DFT results

Mg3Ir3Zn2B (P-62m) / r²SCAN / wavelength of the dip in reflectivity 740 nm / R_min at the reflectivity dip 44 %
YZr4N6 (Cmcm) / r²SCAN / wavelength of the dip in reflectivity 700 nm / R_min at the reflectivity dip 11 %
Lu2OsAg (Fm-3m) / r²SCAN / wavelength of the dip in reflectivity 490 nm / R_min at the reflectivity dip 42 %
TiMnNiAl (F-43m) / r²SCAN / wavelength of the dip in reflectivity 520 nm / R_min at the reflectivity dip 43 %
La3PdN (Pnma) / r²SCAN / wavelength of the dip in reflectivity 410 nm / R_min at the reflectivity dip 29 %
Ti3IrN (Pm-3m) / r²SCAN / wavelength of the dip in reflectivity 480 nm / R_min at the reflectivity dip 45 %
Ba2NiPtO6 (Fm-3m) / r2SCAN+U / wavelength of the dip in reflectivity 580 nm / R_min at the reflectivity dip 6 %
Mg2Zn3Al2 (C2/m) / r²SCAN / wavelength of the dip in reflectivity 660 nm / R_min at the reflectivity dip 78 %
Ca2Pd3AuSb4 (P-4m2) / r²SCAN / wavelength of the dip in reflectivity 540 nm / R_min at the reflectivity dip 35 %
ThMg3Rh4 (R-3m) / r²SCAN / wavelength of the dip in reflectivity 700 nm / R_min at the reflectivity dip 53 %
cuprostibite (Cu2Sb) / r²SCAN / wavelength of the dip in reflectivity 630 nm / R_min at the reflectivity dip 41 %
Ti2CBi (R-3m) / r²SCAN / wavelength of the dip in reflectivity 480 nm / R_min at the reflectivity dip 45 %
NbPd2Au (Pm) / r²SCAN / wavelength of the dip in reflectivity 430 nm / R_min at the reflectivity dip 53 %
Y4NiPt3 (Pmm2) / r²SCAN / wavelength of the dip in reflectivity 560 nm / R_min at the reflectivity dip 46 %
CaMg4Cu2 (Cmmm) / r²SCAN / wavelength of the dip in reflectivity 440 nm / R_min at the reflectivity dip 68 %
SrCaPtZn (Amm2) / r²SCAN / wavelength of the dip in reflectivity 660 nm / R_min at the reflectivity dip 48 %
AuTi3N2 (P6_3/mmc) / r²SCAN / wavelength of the dip in reflectivity 560 nm / R_min at the reflectivity dip 56 %
ScHfSi2 (Amm2) / r²SCAN / wavelength of the dip in reflectivity 540 nm / R_min at the reflectivity dip 44 %
LaMg10Pd2 (Fmmm) / r²SCAN / wavelength of the dip in reflectivity 390 nm / R_min at the reflectivity dip 59 %
ZrIrSn (P-62c) / r²SCAN / wavelength of the dip in reflectivity 440 nm / R_min at the reflectivity dip 46 %
Zr2NiPtCu2In2 (P-4m2) / r²SCAN / wavelength of the dip in reflectivity 510 nm / R_min at the reflectivity dip 42 %
La2Rh2Ag (Immm) / r²SCAN / wavelength of the dip in reflectivity 520 nm / R_min at the reflectivity dip 47 %
Y3Mg3PtZn2 (P-62m) / r²SCAN / wavelength of the dip in reflectivity 420 nm / R_min at the reflectivity dip 41 %
Sr2Ni12P7 (P-6) / r²SCAN / wavelength of the dip in reflectivity 400 nm / R_min at the reflectivity dip 34 %
VZnGa (P4/nmm) / r²SCAN / wavelength of the dip in reflectivity 610 nm / R_min at the reflectivity dip 58 %
CaPdCuP2 (I-4m2) / r²SCAN / wavelength of the dip in reflectivity 420 nm / R_min at the reflectivity dip 37 %
Sc3In2Te6 (C2/m) / r2SCAN+rVV10 / wavelength of the dip in reflectivity 410 nm / R_min at the reflectivity dip 38 %
TaRh2Ir (P4/mmm) / r²SCAN / wavelength of the dip in reflectivity 740 nm / R_min at the reflectivity dip 52 %
Ni6Zn2CN (P4/mmm) / r²SCAN / wavelength of the dip in reflectivity 420 nm / R_min at the reflectivity dip 26 %
Hf2InB2 (Cmmm) / r²SCAN / wavelength of the dip in reflectivity 720 nm / R_min at the reflectivity dip 47 %
Ti4VBi2 (I4/mcm) / r²SCAN / wavelength of the dip in reflectivity 410 nm / R_min at the reflectivity dip 50 %
Ba2InAl (Amm2) / r²SCAN / wavelength of the dip in reflectivity 490 nm / R_min at the reflectivity dip 42 %